Computed values

| Compound | Symmetry | System | Method | Remark | Result |
|---|---|---|---|---|---|
| 4H-SiC | - | rhodium at the silicon position (RhSi), on the hexagonal site of Si, net spin 1 μB at charge 0 and 2 μB at charge -1 | DD-r2SCAN | such values missed their lab check | emission FWHM at 0 K for electron capture in charge state 0 0.38 eV; spectral width of the emission at T = 0 K (h⁺ capture, initial q = -1) 0.37 eV |
| process GaCl$_{2}$(OCH$_{2}$CF$_{3}$)(g) + e⁻ → GaCl(OCH$_{2}$CF$_{3}$)⁺(g, rearranged) + Cl(g) + 2e⁻ | - | - | PBE0-D3(BJ)//ωB97X-D3(BJ) | not checked against measurements | thermochemical threshold E$_{th}$(0 K) 11.76 eV |
| Fe + Pd system (two neutral atoms in free space) | - | lowest electronic state found, classical scattering by the repulsive part of the potential, by centre-of-mass energy | scalar-relativistic ωB97M-V | not checked against measurements | momentum-transfer cross section at 100 eV 3.88 Å²; momentum-transfer cross section at 300 eV 2.44 Å²; momentum-transfer cross section at 1000 eV 1.38 Å²; momentum-transfer cross section at 3000 eV 0.746 Å² |
| hydroxylated monoclinic ZrO2(-111), with 4.5 bridging OH per nm² | - | reaction O-H* + HfI4 → O-HfI3* + HI, 1.33 nm² cell | HSE06-D3(BJ)//r2SCAN+rVV10 | r2SCAN+rVV10 missed its lab check on barriers; a lower path may exist; other bonds change too | apparent activation energy relative to the separated reactants -2.76 eV |
| β-Si$_{3}$N$_{4}$ | P6$_{3}$/m | gold at the silicon position (AuSi), charge +1, spin 1, about C1 symmetry, nucleus: Si with 4 N at 1.69 to 1.77 Å, 3.3 Å from the atom with the most spin | HSE | the isotropic part lacks core polarization | ²⁹Si a$_{iso}$ 11.3 MHz; axial spin-dipolar term b of the ²⁹Si A-tensor (A∥ = a$_{iso}$ + 2b) -0.81 MHz |
| non-crystalline In-Ga oxide of metal composition In:Ga = 1:5 | - | O atom (neighbours Ga at 1.78 Å (which has 3 O), In at 2.09 Å (6 O), In at 2.19 Å (6 O); 3.19 Å from the defect) at an O vacancy holding one H (charge 0; as H on metal; the missing O was bonded to 1 In and 2 Ga; nearest metals In at 1.9 Å, Ga at 2.0 Å, Ga at 2.3 Å, Ga at 3.2 Å and Ga at 3.6 Å) | HSE06 on r2SCAN geometries | a learned potential made the glass; this form is never the stable one in HSE06 | s-orbital spin population in the atom's PAW sphere 0.002 electrons; on-site p spin magnetisation within the PAW radius 0.042 electrons |
| lone rhenium adatom on suspended monolayer 1H-MoS$_{2}$ with one oxygen dopant replacing an S atom of the upper face | - | - | RPBE on r2SCAN+rVV10 geometries | not checked against measurements; a trap on the path costs more to leave; from below, a trap on the path costs more to leave | crossing barrier from the upper face to the lower face, with the landed adatom as initial state 1.75 eV; penetration barrier from below, relative to the landing site 1.75 eV |
| second transition state in the aqueous cleavage of the Ge-H bond of GeH(SiH3)F-H (a cluster model of SiGe) by water | - | 3 further explicit waters, in pure water, associative path; at this point: Ge-H breaks and 4 H transfers | ωB97M-V/SMD//B3LYP-D4 | - | bond order (Wiberg) of the Ge–H linkage to the departing fragment 0.43; q$_{IAO}$(central Ge) 0.90 e; net atomic charge of the leaving H from IAO population analysis -0.28 e |